## ThTe₃ (thorium tritelluride) in P2₁/m, monoclinic
r2SCAN+rVV10 results
mean Bader charge (Th): 1.98 e
mean Bader charge (Te): -0.66 e

## Sc₂MgIn in Cmcm, orthorhombic
DFT-r2SCAN results
mean Bader charge (Sc): 1.16 e
mean Bader charge (Mg): 0.42 e
mean Bader charge (In): -2.73 e

## Ca2Rh2Ga3Sn in Cm
DFT-r2SCAN results
mean Bader charge (Ca): 1.38 e
mean Bader charge (Rh): -1.23 e
mean Bader charge (Ga): -0.05 e
mean Bader charge (Sn): -0.13 e

## CuAg6 in C2/m
DFT-r2SCAN results
mean Bader charge (Cu): 0.11 e
mean Bader charge (Ag): -0.02 e

## CrZrO₄ in P1, triclinic
r2SCAN+U results
mean Bader charge (Cr): 2.09 e
mean Bader charge (Zr): 2.73 e
mean Bader charge (O): -1.21 e

## Ba₂Pt₂Au in Immm, orthorhombic
DFT-r2SCAN results
mean Bader charge (Ba): 1.26 e
mean Bader charge (Pt): -0.94 e
mean Bader charge (Au): -0.64 e

## Sc4Zr2Ga3N3 in C2/c
DFT-r2SCAN results
mean Bader charge (Sc): 1.60 e
mean Bader charge (Zr): 1.61 e
mean Bader charge (Ga): -1.22 e
mean Bader charge (N): -1.99 e

## Fe₂Ni₆Rh in C2/m, monoclinic
DFT-r2SCAN results
mean Bader charge (Fe): 0.54 e
mean Bader charge (Ni): -0.10 e
mean Bader charge (Rh): -0.50 e

## LaMg₂Rh₂ in P4/mbm, tetragonal
DFT-r2SCAN results
mean Bader charge (La): 1.05 e
mean Bader charge (Mg): 1.52 e
mean Bader charge (Rh): -2.04 e

## NH₄NO₃ phase II
r2SCAN+rVV10 results
mean Bader charge (N): -0.13 e
mean Bader charge (H): 0.51 e
mean Bader charge (O): -0.59 e

## CoIn₅ in I4/mcm, tetragonal
DFT-r2SCAN results
mean Bader charge (Co): -0.37 e
mean Bader charge (In): 0.07 e

## (H₅O₂)₂(SeO₄) in P4̄2₁c, tetragonal
r2SCAN+rVV10 results
mean Bader charge (H): 0.66 e
mean Bader charge (Se): 2.98 e
mean Bader charge (O): -1.20 e

## TlPuCl₅ in C2/c, monoclinic
r2SCAN+U results
mean Bader charge (Tl): 0.82 e
mean Bader charge (Pu): 2.29 e
mean Bader charge (Cl): -0.62 e

## La₃CS₂ in Fddd, orthorhombic
DFT-r2SCAN results
mean Bader charge (La): 1.67 e
mean Bader charge (C): -2.10 e
mean Bader charge (S): -1.45 e

## Nb₂Pd₉Al in P4/mmm, tetragonal
DFT-r2SCAN results
mean Bader charge (Nb): 1.49 e
mean Bader charge (Pd): -0.51 e
mean Bader charge (Al): 1.57 e

## Ti₅Ru₆Al in Immm, orthorhombic
DFT-r2SCAN results
mean Bader charge (Ti): 1.46 e
mean Bader charge (Ru): -1.52 e
mean Bader charge (Al): 1.82 e

## Na-ordered P2-NaCo₂O₄ in Pmmn, orthorhombic
r2SCAN+U results
mean Bader charge (Na): 0.90 e
mean Bader charge (Co): 1.58 e
mean Bader charge (O): -1.02 e

## Tl₆SBr₄ in P4/mnc, tetragonal
r2SCAN+rVV10 results
mean Bader charge (Tl): 0.61 e
mean Bader charge (S): -0.98 e
mean Bader charge (Br): -0.66 e

## ZrTaZn₄ in F4̄3m, cubic
DFT-r2SCAN results
mean Bader charge (Zr): 1.31 e
mean Bader charge (Ta): 0.38 e
mean Bader charge (Zn): -0.42 e

## Ba4GaAl3 in Pmm2
DFT-r2SCAN results
mean Bader charge (Ba): 1.07 e
mean Bader charge (Ga): -1.69 e
mean Bader charge (Al): -0.87 e

## PdPt2B in Pnma
DFT-r2SCAN results
mean Bader charge (Pd): 0.04 e
mean Bader charge (Pt): -0.26 e
mean Bader charge (B): 0.49 e

## Ce₆Mg₂₃P in Fm3̄m, cubic
DFT-r2SCAN results
mean Bader charge (Ce): 1.11 e
mean Bader charge (Mg): -0.21 e
mean Bader charge (P): -1.89 e

## La₂Sn₃ in P1̄, triclinic
DFT-r2SCAN results
mean Bader charge (La): 1.36 e
mean Bader charge (Sn): -0.91 e

## BaTaN2 in Cmce
DFT-r2SCAN results
mean Bader charge (Ba): 1.38 e
mean Bader charge (Ta): 2.03 e
mean Bader charge (N): -1.70 e

## CaGa₂ in P6₃/mmc, hexagonal
DFT-r2SCAN results
mean Bader charge (Ca): 1.33 e
mean Bader charge (Ga): -0.66 e

## CuP₂Se in Pbca, orthorhombic
r2SCAN+rVV10 results
mean Bader charge (Cu): 0.38 e
mean Bader charge (P): 0.01 e
mean Bader charge (Se): -0.40 e

## ZnNiCoO(PO₄)₂ in Pnma, orthorhombic
r2SCAN+U results
mean Bader charge (Zn): 1.47 e
mean Bader charge (Ni): 1.45 e
mean Bader charge (Co): 1.80 e
mean Bader charge (P): 3.88 e
mean Bader charge (O): -1.39 e

## Pd₄Pt₃Au in C2/m, monoclinic
DFT-r2SCAN results
mean Bader charge (Pd): 0.13 e
mean Bader charge (Pt): -0.13 e
mean Bader charge (Au): -0.11 e

## Ti₄Ta₂Mo in P1̄, triclinic
DFT-r2SCAN results
mean Bader charge (Ti): 0.65 e
mean Bader charge (Ta): -0.69 e
mean Bader charge (Mo): -1.23 e

## BaMgAu2Al in I-4m2
DFT-r2SCAN results
mean Bader charge (Ba): 1.30 e
mean Bader charge (Mg): 1.51 e
mean Bader charge (Au): -2.03 e
mean Bader charge (Al): 1.26 e

## C₁₅H₁₅N₅O₂ in P1̄, triclinic
r2SCAN+rVV10 results
mean Bader charge (C): 0.32 e
mean Bader charge (H): 0.29 e
mean Bader charge (O): -1.27 e
mean Bader charge (N): -1.31 e

## Pd3PtZn in C2/c
DFT-r2SCAN results
mean Bader charge (Pd): -0.09 e
mean Bader charge (Pt): -0.38 e
mean Bader charge (Zn): 0.63 e